DFT results

We ran PET-OMat-S (machine-learned potential) on Au5Mn (Cmmm, No. 65) and found that its mean atomic volume is 17 Å3/atom.
When Mo4Nb3 (R-3m, No. 166) is calculated with r2SCAN, the E_f is -0.1 eV per atom.
We ran r2SCAN on SnZn2GeN4 (I-4, No. 82) (-1% uniaxial strain along [001]) (remark: without LO-TO splitting) and found that its highest-frequency Γ mode without LO–TO splitting is 721 cm^-1.
When GaIn3TeSe2S (Cm, No. 8) is calculated with HSE06+D3(BJ), the calculated band gap Eg is 1.1 eV.
We ran r2SCAN on Ni4CaO8 (R-3m, No. 166) and found that its mean atomic volume is 12 Å3/atom.
We ran PET-MAD-S 1.6 (machine-learned potential) on RuYGe3 (I4mm, No. 107) and found that its bulk modulus K is 100 GPa.
When GaNaCs2Cl6 (Fm-3m, No. 225) is calculated with evGW0@r2SCAN, the calculated lowest direct bandgap is 6.119 eV.
We ran TASK on BiSb3O6 (Pc, No. 7) and found that its hole effective mass (harmonic mean over directions) is 1.077 m_e.
When Ag3SbS2Se2 (C2, No. 5) is calculated with PBEsol, the bulk modulus K is 39 GPa.
When RhPSe (P2_13, No. 198) (at 10 GPa) is calculated with HSE06, the calculated band gap Eg is 2.0 eV.
When Cr3Si-type RhNb3 is calculated with PBEsol+DMFT, the maximum dynamically screened moment of a d shell in the paramagnetic state is 0.113 μ_B, the largest instantaneous d-electron local moment is 1.732 μ_B and the m*/m_band is 1.125.
We ran r2SCAN on AlBNP (Pmm2, No. 25) (-2% biaxial strain in the (010) plane) (remark: without LO-TO splitting) and found that its highest-frequency Γ mode without LO–TO splitting is 821 cm^-1.
When CuNiScMg (F-43m, No. 216) is calculated with PBEsol, the softest optical mode frequency at q = 0 (negative if unstable) is 108.3 cm^-1, the λ is 0.346 and the mean free path of electrons at room temperature is 7.114 nm.
When In4As3Bi (P-43m, No. 215) is calculated with r2SCAN, the mean atomic volume is 31 Å3/atom.
When TaNi2Ga (Fm-3m) is calculated with PBEsol+DMFT, the maximum dynamically screened moment of a d shell in the paramagnetic state is 0.054 μ_B, the largest instantaneous d-electron local moment is 1.018 μ_B and the m*/m_band is 1.194.
When PtCo3N (Pm-3m, No. 221) is calculated with PBEsol, the average DOS within approximately ±0.2 eV of the Fermi level is 1.015 states/eV per atom, the spin polarisation in the vicinity of the Fermi level is -63.80 %, the G_Hill is 116.6 GPa, the Hill-averaged Young's modulus is 305.2 GPa, the c11 is 460.6 GPa and the c12 is 169.2 GPa.
When MgSc2Se4 (magnesium scandium selenide) (R-3m, No. 166) is calculated with LDA (remark: without LO-TO splitting), the highest-frequency Γ mode without LO–TO splitting is 357 cm^-1.
When Mg2Cd2HgTe5 (Imm2) (+0.8% biaxial strain in the (100) plane) is calculated with MACE-MPA-0 (machine-learned potential), the mean atomic volume is 36 Å3/atom.
When AlInAsSb (P-4m2, No. 115) is calculated with PBEsol (remark: without LO-TO splitting), the highest-frequency Γ mode without LO–TO splitting is 336 cm^-1.
We ran r2SCAN on Ga2ZnMgSr (I-4m2, No. 119) (remark: without LO-TO splitting) and found that its highest-frequency Γ mode without LO–TO splitting is 247 cm^-1.
When Rb2AsI5 (I4mm, No. 107) is calculated with HISS, the calculated lowest direct bandgap is 3.078 eV.
When AuCs4Br3 (Cmmm, No. 65) is calculated with r2SCAN+D4, the electron effective mass m* is 0.64 m_e.
When CsHI2 (I4/mcm, No. 140) is calculated with HSE06, the c13 is 4.61 GPa, the c33 is 10.07 GPa, the c44 is 3.30 GPa, the Hill-averaged Poisson ratio is 0.284, the longitudinal sound velocity vl (polycrystalline) is 1.844 km s⁻¹ and the transverse elastic wave velocity in the polycrystal is 1.012 km s⁻¹.
When ZnMnLa6N2 (I4/mmm, No. 139) is calculated with r2SCAN (remark: doubtful), the E_f is -0.7 eV per atom.
When La6GaFeO2 (Fm-3m) is calculated with PBEsol (remark: not the ground state), the E_f is -1.1 eV per atom.
We ran MACE-MPA-0 (machine-learned potential) on NiSr2O2F2 (I4/mmm, No. 139) and found that its c44 is 32.38 GPa, its Hill-averaged Poisson ratio is 0.248, its longitudinal sound velocity vl (polycrystalline) is 5.109 km s⁻¹, its transverse elastic wave velocity in the polycrystal is 2.956 km s⁻¹ and its Debye temperature from elastic constants is 394.7 K.
We ran r2SCAN on Ca5SeS3Te (Cm, No. 8) (on the lattice of Sr5SeS3Te) and found that its ε(0) is 36.
When MoW3 (Pm-3n, No. 223) is calculated with r2SCAN, the bulk modulus K is 306 GPa.
When PNO2F6 (Cmmm, No. 65) (at 1 GPa) is calculated with HSE06+D3, the calculated lowest direct bandgap is 5.475 eV.
We ran HSE06+D3 on CaN2Cl2 (C2/m, No. 12) (+0.8% biaxial strain in the (001) plane) and found that its calculated band gap Eg is 7.2 eV.
We ran PBEsol on Rh2MgB2 (I4/mmm, No. 139) and found that its average DOS within approximately ±0.2 eV of the Fermi level is 0.141 states/eV per atom, its G_Hill is 94.44 GPa, its Hill-averaged Young's modulus is 246.1 GPa, its c11 is 324.9 GPa, its c12 is 197.4 GPa and its c13 is 144.2 GPa.
When Ta2ZrHf3N6 (C2, No. 5) is calculated with PET-OMAD-S (machine-learned potential), the E_f is -1.7 eV per atom.